formula & space group & system & method & remark & result \\
\hline
orthorhombic manganese germanium nitride & - & selenium interstitial defect & DFT (r2SCAN) & with the framework broken & binding energy of one added Se atom -4.58 eV \\
monoclinic Sr₂CdWO₆ & - & - & DFT (r2SCAN) & - & shear modulus 55 GPa; Young's modulus 146 GPa \\
Cu$_2$GeTeS$_2$ & Cc, #9 & - & DFT (r2SCAN) & - & energy of formation -0.3 eV/atom \\
monoclinic arsenic(III) telluride & - & gallium interstitial defect & r²SCAN+rVV10, against HSE06's band edges & - & defect's deepest level, from the nearer band edge 0.29 eV \\